DFT results

- HfO2:(V,N) in the polar Pca2₁ phase, 6.25% cation-site V and 3.12% anion-site N, zero pressure, one Hf30V2O62N2 SQS: r²SCAN+rVV10 effective coordination number (ECN) of V 3.8, mean interatomic distance from V to its bonded neighbors 1.831 angstrom, effective coordination number (ECN) of Hf 6.7, mean interatomic distance from Hf to its bonded neighbors 2.126 angstrom, effective coordination number (ECN) of O 3.4, mean interatomic distance from O to its bonded neighbors 2.118 angstrom
- a-InGaZnO4 cooled at a rate of 3 × 10¹² K/s, Ga atom (bonded to 4 O; 3.42 Å from the defect) at an O vacancy holding one H (charge +1; as H on metal; the missing O was bonded to 2 In, 1 Ga and 1 Zn; nearest metals In at 2.1 Å, Zn at 2.2 Å, Ga at 2.2 Å, In at 2.8 Å and Ga at 3.3 Å): HSE06 on r²SCAN geometries (remark: such values missed their lab check; a learned potential made the glass; includes a lasting rearrangement of the glass) NQCC C_Q for Ga-71 12.3 MHz
- reaction Mo((CH3)3CN)2Cl2* + Al(CH3)3* → Mo((CH3)3CN)2Cl* + Al(CH3)3Cl* on Mo(110): harmonic transition-state theory on RPBE//rev-vdW-DF2 (remark: only an estimate, as no saddle converged) log₁₀(k_1/s⁻¹), forward step, per site with θ = 1 for each adsorbed reactant, T = 200 °C -2.3, log₁₀(k_1/s⁻¹), forward step, per site with θ = 1 for each adsorbed reactant, T = 300 °C 0.3, log₁₀(k_1/s⁻¹), forward step, per site with θ = 1 for each adsorbed reactant, T = 400 °C 2.2
- Co(0001) surface, no adsorbates or surface termination groups, reaction SiMe3* → SiMe2* + Me* (further dissociation; following SiMe3(NMe2) → SiMe3* + NMe2*; the grafted Si is bonded to three Co of the surface), slab model with a 0.84 nm² lateral cell: transition-state theory on r²SCAN+rVV10 (remark: not checked against measurements) log10 of the rate constant in s⁻¹ at 100 °C 6.6, log10 of the rate constant in s⁻¹ at 200 °C 7.8, log10 of the rate constant in s⁻¹ at 300 °C 8.6, log10 of the rate constant in s⁻¹ at 400 °C 9.1
- H diffusion toward the bulk at the Al(111) surface, 2.0 H/nm², most stable site at depth ≤ 2.15 Å → most stable site at 2.15–4.3 Å depth: RPBE on rescaled rev-vdW-DF2 geometries overall ΔE‡ (no ZPE correction) 0.25 eV
- Al2O3 glass, reaction Al-O + NH3 → Al-NH2 + H-O of one molecule with one Al-O bond, at the bond with the lowest TS energy found: r²SCAN+rVV10 (remark: barely checked against measurements; a learned potential made the glass; probably about 0.2 eV too low, to judge by coupled cluster on molecules; the search is unsure in glasses with a metal; the molecule may have easier ways to react) E_TS − E(lowest state of the molecule beside the bond) 0.80 eV
- amorphous In-Ga oxide (In:Ga = 1:2), Ga atom (bonded to 5 O; to 6 O without the defect; 2.40 Å from the defect) at an O vacancy holding one H (charge -1; as H on metal; the missing O was bonded to 1 In and 3 Ga; nearest metals In at 2.0 Å, Ga at 2.1 Å, Ga at 2.2 Å, Ga at 2.4 Å and Ga at 3.2 Å): HSE06 on r²SCAN geometries (remark: such values missed their lab check; a learned potential made the glass; metals trap two of the electrons, and in HSE06 such forms are almost never as stable as charge +1) NQCC C_Q for Ga-71 -27.0 MHz
- gas-phase ion-pair formation e⁻ + SnMe2(NH2) → SnMe2⁺ + NH2⁻ + e⁻: ωB97M-V//ωB97X-D3(BJ) (remark: not checked against measurements) thermochemical onset at 0 K 9.09 eV
- amorphous GaZnO_x (Ga/Zn = 1/2), O atom (bonded to 1 Ga and 2 Zn at 1.82 to 1.98 Å), defect-free, melt-quenched sample 2: LAK on r²SCAN geometries (remark: such values missed their lab check; a learned potential made the glass) C_Q(¹⁷O) 4.26 MHz
- zinc-blende GaAs, Cr incorporated on the Ga sublattice, total spin moment of 2 μB in the +1 charge state and 3 μB in the 0 charge state: HSE06 (remark: may be a broken-symmetry spin state; such values missed their lab check) relaxation energy in charge state +1, from the equilibrium geometry of charge state 0 0.13 eV, electron–phonon coupling strength (Huang–Rhys factor) in charge state +1, from the geometry of charge state 0 10, effective phonon energy ħΩ in charge state +1, along the +1/0 configuration coordinate 12 meV, relaxation energy in charge state 0, from the equilibrium geometry of charge state +1 0.15 eV, electron–phonon coupling strength (Huang–Rhys factor) in charge state 0, from the geometry of charge state +1 11, effective phonon energy ħΩ in charge state 0, along the +1/0 configuration coordinate 13 meV
- interstitial C atom at the Σ9 (221)[1-10] symmetric tilt boundary of CsCl-structured NiAl, 0.74 nm² per solute atom: RPBE (remark: not checked against measurements) segregation energy at the most stable site, relative to an interstitial site in bulk NiAl (negative = favourable) -0.98 eV
- Si0.5Ge0.5(100)-(2×1), with one H on each dimer atom, after adsorbing 3.3 HF per nm², removal of one surface atom as GeH2(g), 1.23 nm² cell: r²SCAN+rVV10 (remark: not checked against measurements; a rebuilt layer, which a real surface needn't reach; an upper bound; one random arrangement of the alloy) removal energy of the most easily removed site found, with surface species providing any ligands 3.16 eV
- amorphous In-Ga-Zn oxide (In:Ga:Zn = 4:2:3), In atom (bonded to 5 O; 3.77 Å from the defect) at interstitial H (charge -1; as a hydroxyl; nearest metals In at 2.6 Å, In at 2.7 Å, In at 3.0 Å, Zn at 3.0 Å and In at 3.2 Å): r²SCAN (remark: such values missed their lab check, which had only other elements; a learned potential made the glass; metals trap two of the electrons, and in HSE06 such forms are almost never as stable as charge +1) ¹¹⁵In nuclear quadrupole coupling constant (C_Q) 122 MHz, η (EFG) 0.66
- amorphous HfO2 film surface with an areal OH density of 6.7/nm², reaction O-H* + Ru(tmm)(CO)3 → O-Ru(CO)3(tmm·H)* (Ru(tmm)(CO)3 = tricarbonyl(trimethylenemethane)ruthenium) at a full inhibitor layer of bis(dimethylamino)dimethylsilane (bound by SiMe2(NMe2)2 + H* → SiC4H12N* + C2H7N; 1.7 per nm²), less one molecule per cell,, supercell area 1.19 nm², p_gas = 10 Pa: transition-state theory on optB88-vdW//r²SCAN+rVV10 (remark: not checked against measurements; one patch of a glass that a learned potential made; the product can fall back, so it assumes a further step that takes 1 s; with estimated vibrations) log10 of the net turnover frequency in s⁻¹ at 150 °C, neglecting competing reactions -8.4, log10 of the net turnover frequency in s⁻¹ at 250 °C, neglecting competing reactions -9.4, log10 of the net turnover frequency in s⁻¹ at 350 °C, neglecting competing reactions -10.2
- Si(001)-(2×1)-H surface with the in-plane lattice strained −1.5% from its unstrained value, reaction Sn (second layer) + Si (top layer) → Sn (top layer) + Si (second layer) (direct exchange between the top two layers; the two bonded atoms swap places directly, with no adatom or vacancy to help), slab model with a 2.29 nm² lateral cell: transition-state theory on RPBE//r²SCAN+rVV10 (remark: not checked against measurements) log10 of the rate constant in s⁻¹ at 400 °C -4.7, log10 of the rate constant in s⁻¹ at 600 °C -0.4, log10 of the rate constant in s⁻¹ at 800 °C 2.3, log10 of the rate constant in s⁻¹ at 1000 °C 4.1
- InAs (F-43m, No. 216), titanium on an indium site at an antiphase domain boundary lying on (110), after a lateral shift from the ideal structure, charge state +1: HSE06 on r²SCAN geometries (remark: not checked against measurements; the reference site may not be converged) segregation energy at the site closest to the fault plane (negative = bound) 0.581 eV, ΔE_seg (most favorable site near the fault, negative = segregation favored) 0.034 eV
- polar orthorhombic (Pca21) ZrO2 with Ta on 3.12% of the cation sites and N on 1.56% of the anion sites, stress-free, one quasi-random Zr31TaO63N cell, uniform polarization reversal with oxygen crossing the cation planes, through Pbcm: r²SCAN+rVV10 saddle-point volume per cation site 33.02 Å^3, calculated E_gap (at the transition state) 3.98 eV
- amorphous multicomponent oxide with In, Ga and Zn cations in a mole ratio of 5:1:6, O atom (bonded to 2 In and 2 Zn; 2.82 Å from the defect) at an O vacancy holding one H (charge +1; as H on metal; the missing O was bonded to 1 In, 1 Ga and 2 Zn; nearest metals Ga at 1.8 Å, Zn at 2.0 Å, In at 2.1 Å, Zn at 2.7 Å and Zn at 3.0 Å): r²SCAN (remark: such values missed their lab check; a learned potential made the glass) C_Q(¹⁷O) 2.54 MHz, η (EFG) 0.52
- orthorhombic IrSi: rev-vdW-DF2 in VASP E_f -0.66 eV atom⁻¹ [experiment: formation enthalpy -128 kJ/mol (298 K)]
- HF on clean Nb(110), associative (non-dissociative) adsorption at 0.81 nm⁻²: r²SCAN+rVV10 (remark: at best metastable, as a reacted form is lower in r2SCAN+rVV10) shortest F-Nb bond length between adsorbate and surface 2.37 angstrom, largest adsorption-induced change in F-H bond length 0.054 angstrom
- [RuO(HO2)(O2)(OH)(H2O)2](aq) + H2O2 ⇌ [RuO(HO2)2(O2)(H2O)](aq) + 2 H2O, ligand, in any protonation state: peroxide: PBE0-D3(BJ)/SMD//B3LYP-D4 with 12 explicit outer waters (remark: not checked against measurements, and ωB97M-V/SMD's mean absolute error on binding constants is 1.8 log units; a ligand is largely a radical, so the oxidation state is only formal; a structure keeps a stray imaginary mode) log K value for the reaction at 25 °C 6.5
- gas-phase dissociation CuH(acac)⁺ (rearranged) → CuH⁺ + acac, acac: acetylacetonato: ωB97M-V//ωB97X-D3(BJ) (remark: not checked against measurements) 0 K dissociation energy 5.59 eV
- wurtzite AlN, Na incorporated on the Al sublattice, energetically preferred configuration in each charge state: r²SCAN (remark: not checked against measurements) lowest principal value of the elastic dipole tensor for q = -2, E_F = E_VBM (positive = expansive) -1.5 eV, intermediate principal value of the force dipole tensor (elastic dipole, positive for dilation of the crystal) in the -2 charge state, E_F at the valence band top 21.9 eV, largest eigenvalue of the defect force-dipole tensor at charge -2, with the Fermi level at the valence band edge (positive when the defect expands the lattice) 21.9 eV
- gas-phase protolysis MoO2Br2 + HN(CH3)2 → MoO2(N(CH3)2)Br + HBr: CCSD(T)//ωB97X-D3(BJ) (remark: the same calculation in ωB97M-V missed its lab check on transition metals' reaction enthalpies) enthalpy change of the reaction at 298 K 10.5 kJ/mol